PBEsol gives the band of the Si-O stretch of OH bonded to Si (mixed with the bend of OH bonded to Si; motion of the slab's own bonds; the higher in wavenumber of 2 such; one mode per cell) at the reacting site before the step O-H* + SiMe3(NEt2) → O-SiMe2(NEt2)* + CH4 on amorphous SiO₂ slab bearing 4.1 OH per square nanometer of surface (slab model with a cell area of 1.5 nm²) (remark: not checked against measurements; one small patch, and a learned potential made the glass; rough, from few k-points) an in-plane IR intensity per cell (x + y) of 41 km/mol. HSE06 on r2SCAN+rVV10 geometries predicts that layered hexagonal Zn₀.₆₇Mg₀.₃₃O (flatness imposed) with an Se content of 8.33% on the anion sublattice (fully relaxed Zn₃₂Mg₁₆O₄₄Se₄ supercell, one special quasi-random structure) (remark: not checked against measurements) has a VBM position with the wurtzite VBM as zero, anion-aligned of 0.15 eV and a conduction-band offset relative to the wurtzite phase, aligned at the anions of 0.07 eV. LAK on r2SCAN geometries gives Mo-substituted rutile GeO₂ (P42/mnm) ([Mo] = 2.2×10²¹ cm⁻³, 6.25% of Ge sites) (periodically repeated neutral dopants, lattice constants fixed at the undoped r2SCAN values, no SOC) (remark: not checked against measurements) a M_tot per dopant of 2 Bohr magnetons, an atom-resolved magnetic moment M(Mo) of 1.69 Bohr magnetons and a magnetic moment on the atoms neighboring Mo of 0.05 Bohr magnetons. HSE06 on r2SCAN geometries predicts that α-Ga2O3 (R-3c) with Hf on 6.25% of the Ga sites (2.6×10²¹ cm⁻³) (periodic array of neutral dopants, at the undoped r2SCAN lattice, no spin-orbit coupling) (remark: not checked against measurements) has a Fermi energy above the conduction band edge for jellium doping of the pure host to the same electron density of 1.926 eV. HSE06 on r2SCAN geometries predicts that a Ga atom (bonded to 4 O; 2.52 Å from the defect) at an O vacancy holding one H (charge +1; as H on metal; the missing O was bonded to 2 Ga and 1 Zn; nearest metals Ga at 1.7 Å, Zn at 2.0 Å, Ga at 2.5 Å, Zn at 2.9 Å and Ga at 3.1 Å) in amorphous Ga-Zn oxide (Ga:Zn = 2:1) (remark: such values missed their lab check; a learned potential made the glass; includes a lasting rearrangement of the glass) has a ⁷¹Ga C_Q of 25.7 MHz. DD-r2SCAN gives Fe on Ga's site next to a vacancy of N in wurtzite GaN (space group P63mc) (net spin 5 μB at charge +3 and 4 μB at charge +2, in a metastable form at charge +3) (remark: such barriers missed their lab check, and real ones can be far lower) an E_b,p (classical, CC diagram, q = +2 before capture) of 0.06 eV and a Marcus hole-capture barrier, q = +2 of 0.06 eV. rev-vdW-DF2 predicts that NH3 adsorbed on Ru(10-15) precovered with 1.8 acac per nm² (1.69 nm² cell, acac: acetylacetonate) has a minimum bond length from adsorbed-species nitrogen to surface ruthenium of 2.19 Å and a longest intra-adsorbate N-H bond length of 1.03 Å. optB88-vdW//rev-vdW-DF2 gives the reaction Ti(CH3CH(CH3)O)2* → Ti(CH3CH(CH2)O)(CH3CH(CH3)O)* + H* on Si/Ti-terminated C54-TiSi2(131) (axes a < b < c) (remark: the same calculation in rev-vdW-DF2 missed its lab check; the barrier may be too low, as DFT didn't follow the whole path) a barrier height from the adsorbed reactant to the transition state of 0.90 eV. rev-vdW-DF2 gives Al(CH₃)₂Cl(ads) → Al(CH₃)₂(ads) + Cl(ads) on acac-precovered (2.4 nm⁻²) Al/Ni-terminated NiAl(110) (1.64 nm² cell, acac: acetylacetonate) (remark: this method missed its lab check on clean surfaces' barriers; the saddle has no imaginary mode on a rigid slab) a barrier height from the adsorbed reactant to the transition state of 0.01 eV and an apparent activation energy relative to the gas-phase reactant of -1.08 eV. ωB97X-D3(BJ) predicts that the RC for the gas-phase protolysis MoOF₄ + CH₃CH(CH₃)OH → MoO(CH₃CH(CH₃)O)F₃ + HF (spin multiplicity 1) has a d(H–F) for the bond formed by the reaction of 2.57 Å and a hydrogen-fluorine bond order from Mayer analysis for the bond that the reaction forms of 0.00. PBEsol on rescaled r2SCAN geometries predicts that O trapped at a vacancy of Si in Ti3SiC2 (space group P63/mmc) (remark: not checked against measurements; the lowest interstitial has a host atom off its site, which may take a high barrier to reach) has a log₁₀(N_vac/N_host) for a trapped O fraction of 0.5 at T = 100 °C of -16.5, a log₁₀(N_vac/N_host) for a trapped O fraction of 0.5 at T = 400 °C of -9.3 and a log₁₀(N_vac/N_host) for a trapped O fraction of 0.5 at T = 800 °C of -5.9. ωB97X-D3(BJ) gives the gas-phase reaction MoH2Cp2 + cyclo[CH2SiH2CH2SiH2] → MoH(CH2SiH2CH2SiH3)Cp2 (second reactant: a molecular model of a carbosilane ring of two Si; surface modeled: a low-k organosilicate) a S(products) − S(reactants) at 298 K and 1 bar of -158.1 J/(mol K) and a change in zero-point energy on reaction of 8.4 kJ mol⁻¹. r2SCAN+rVV10 predicts that the etch step (*Si)(*SiF)SiF2 + F2(g) → (*Si)SiF3 + *SiF2 (F2 breaking the Si-Si chain bond; once the site has reacted with 1 F2) on F-Si(110) surface with each top Si atom singly terminated (lateral cell size: 1.25 nm²) (remark: this method missed its lab check on barriers; a lower path may exist; for an etchant aimed at that atom, though a free one may go elsewhere) has a ΔE‡ relative to the adsorbed reactants of 0.05 eV, an E(TS) − E(separated reactants) of -0.12 eV and an overall E_a (max. rise from any state to a later state) of 0.05 eV. LC-ωPBE-D3(BJ)/SMD//B3LYP-D4 gives Si(SiH₃)₃-H + HF (Si-H cleavage in water, Si cluster model) (1 M etchant, 6 more waters treated explicitly, associative channel) (remark: this method missed its lab check; the change with temperature is unreliable) a log10 of the per-bond transition state theory rate in s⁻¹ at 80 °C in 1 M etchant of -3.4. r2SCAN gives H interstitial at the As-core 30° Shockley partial dislocation in AlAs (aluminum arsenide) (space group F4̄3m, no. 216) (Burgers vector 1/6⟨112⟩, line along ⟨110⟩, glide plane (111), core structure: glide set, with its core atoms paired along the line, one defect per 16.1 Å of line) (remark: not checked against measurements) a bulk defect level (+1/-1) above E_v of 0.81 eV. harmonic transition-state theory on optB88-vdW//rev-vdW-DF2 predicts that the reaction CpH* → (Cp)* + H* on Ni-terminated δ-Ni2Si(100) (axes b < a < c) precovered with 15.3 Si per nm² (periodic surface cell of 1.05 square nanometres) (remark: the same calculation in rev-vdW-DF2 missed its lab check on clean surfaces' barriers; the surface itself rearranges) has a log10 k_b (s⁻¹ per site, unit coverages) at 300 °C of 3.8.